DFT results

1. SiHMe3 adsorbed on bare Cu(111), not dissociated, surface concentration 1.14E14 cm-2: r2SCAN+rVV10 net atoms-in-molecules (Bader) charge on the adsorbate 0.04 e, change in surface work function due to the adsorbate -1.00 eV
2. polar orthorhombic Hf0.5Zr0.5O2 (space group Pca2_1) with 3.12% of the cations replaced by Y and 3.12% by Ta, zero stress, single Hf15Zr15YTaO64 SQS, homogeneous polarization switching via Pbcm, O ions crossing the cation planes: PBEsol (remark: not checked against measurements) ΔEsw (switching barrier) 150.2 meV per formula unit, energy difference between the reversed and initial states at fixed dopant positions 0.6 meV per formula unit, ½ΔP on switching, c-axis component 67.1 μC/cm2
3. an interstitial O2 molecule in amorphous In-Zn oxide (In:Zn = 2:1), at a site beside a void where it rests at charge 0 as a triplet O2 molecule, with O bonded to no metal, and O bonded to Zn at 2.27 Å, Zn at 2.45 Å: HSE06 (relaxed in HSE06) (remark: a learned potential made the glass; not checked against measurements, and a related check on crystals missed; one site in one model) E_CBM - E(0/2-) 0.29 eV, E_CBM - E(0/-) 0.30 eV, E_CBM - E(-/2-) 0.28 eV
4. elementary step CNH* → NH* + C* on Mo3Si(110) with Si termination: r2SCAN+rVV10//rev-vdW-DF2 (remark: the same calculation in rev-vdW-DF2 missed its lab check) activation barrier relative to the adsorbed reactant 1.17 eV
5. aqueous cleavage of the Si-O bond of Si(OH)3-OCH3 (a cluster model of deposited SiO2) by HF, 1 M etchant, 3 more waters treated explicitly, associative channel: LC-ωPBE-D3(BJ)/SMD//B3LYP-D4 (remark: this method missed its lab check) free energy of the product complex with respect to the isolated reactants at 25 °C -0.2 kJ mol⁻¹
6. Ni substituting for Si at the asymmetric 104° grain boundary (2 -3 5)/(-1 0 -1) in MnP-type NiSi, lowest arrangement found, 3.16 antisite atoms per nm²: PBEsol + Landauer transport (remark: the same calculation in r2SCAN missed its lab check on pure metals' clean boundaries; includes any change in the boundary's own structure; a lower structure may exist; may not be converged) ΔγGB (specific resistance change from the clean GB) -0.095 fΩ m²
7. V_O in a-In-Ga-Zn-O (In:Ga:Zn = 1:2:1), 171-atom model no. 2, EF = E_CBM, chemical potential from ½O2: HSE06 (remark: a learned potential made the glass; not checked against measurements; corrected for the glass's own relaxation) formation plus migration energy for long-range diffusion, from the lowest-energy site, charge state +2 3.33 eV
8. gas-phase reaction TiCl3(dmae) → TiCl3 + dmae, dmae: 2-dimethylaminoethoxo: PBE0-D3(BJ) Ti-O bond distance to the departing ligand in the reactant complex 1.784 Å, Ti-N bond distance to the departing ligand in the reactant complex 2.407 Å, total Wiberg-Mayer bond order to the dissociating ligand 1.31, net charge on the dissociating ligand in the undissociated reactant from Bader analysis -0.41 e, vertical electronic dissociation energy (unrelaxed fragments) 515 kJ mol⁻¹
9. isolated N⁰–N⁰ atom pair, lowest-lying state found, measured from the free-atom dissociation limit: scalar-relativistic ωB97M-V (remark: not checked against measurements) pair interaction energy at an interatomic distance of 0.05 Å 10183.0 eV, pair interaction energy at an interatomic distance of 0.07 Å 6526.3 eV, pair interaction energy at an interatomic distance of 0.1 Å 3924.0 eV, pair interaction energy at an interatomic distance of 0.125 Å 2770.2 eV, pair interaction energy at an interatomic distance of 0.15 Å 2036.0 eV, pair interaction energy at an interatomic distance of 0.2 Å 1193.8 eV
10. a-In-Ga-O (cation ratio In:Ga = 2:1), O atom (bonded to 4 In; 3.44 Å from the defect) at an O vacancy holding one H (charge +1; as H on metal; the missing O was bonded to 2 In and 1 Ga; nearest metals In at 2.0 Å, In at 2.1 Å, Ga at 2.8 Å, In at 3.1 Å and Ga at 3.2 Å): HSE06 on r2SCAN geometries (remark: such values missed their lab check; a learned potential made the glass; includes a lasting rearrangement of the glass) C_Q (e²qQ/h) of ¹⁷O 2.91 MHz
11. AlEt3 adsorbed on bare RuAl(110), not dissociated, surface concentration 1.00E14 cm-2: rev-vdW-DF2 shortest interfacial Al-Ru bond, adsorbate Al to substrate Ru 2.51 Å
12. amorphous multicomponent oxide with In, Ga and Zn cations in a mole ratio of 5:1:3, O atom (neighbours Ga at 1.85 Å (which has 4 O), Zn at 1.97 Å (4 O), In at 2.24 Å (6 O), Zn at 2.47 Å (4 O)), quenched, defect-free, sample ID 2, 1 eV broadening applied, energy calibrant: measured ZnO peak: LAK with a full core hole on r2SCAN geometries (remark: not checked against measurements; a learned potential made the glass) absolute height of the 1st of 2 peaks in the oxygen K-edge absorption spectrum 0.93 Mb, cross section at the 2nd of 2 maxima in the O K-edge NEXAFS 0.98 Mb
13. Al3Ru2 (I4/mmm, #139), antisite Al on the Ru sublattice: r2SCAN + dilute-defect thermodynamics with r2SCAN vibrations (remark: not checked against measurements; uses lower magnetic states in which it wasn't relaxed) log10 of the equilibrium defect concentration per lattice site at 400 °C in the stoichiometric crystal -14.3, log10 of the equilibrium defect concentration per lattice site at 400 °C with 0.2 at.% excess Al -2.7, log10 of the equilibrium defect concentration per lattice site at 400 °C with 0.2 at.% excess Ru -25.9
14. W(110)–amorphous Al2O3–W(110) junction with O added at an areal density of 6.2 nm⁻², mean line of the regular Al atoms 3 to 5.5 Å from the metal in the amorphous Al2O3 in a stack: LAK ΔSCF on r2SCAN geometries (remark: one small model of the interface; the stack has a lower, rebuilt form; the oxide's binding energies are probably too high) Fermi-level-referenced Al 2p binding energy (calibrated with one measured line) 75.54 eV
15. Ti-site-substituted SrTiO3 in the perovskite structure (4 Sn per 8 f.u.), one SQS realization, cell and ions fully relaxed at 0 GPa, Cc, axes apc ≤ bpc ≤ cpc: r2SCAN+rVV10 (remark: not checked against measurements; the cell is polar, so this may be a frozen ferroelectric's response; omits the quantum motion that keeps real SrTiO3 non-polar; includes local shifts around the defects) point-charge polarization with formal ionic charges 6.0 μC/cm2
16. β-Si3N4(0001) surface with 6.0 OH groups and 6.0 NH groups per nm², etch step (*N)2(*NH)Si(OH) + HCl(g) → (*N)(*NH)SiCl(OH) + *NH (HCl breaking the Si-N back bond (to *N)), cell area 1.50 nm²: r2SCAN+rVV10 (remark: the surface is metastable, as it has a lower form) change in the slab's outward dipole per simulation cell from the unreacted surface to the products before desorption 0.31 e Å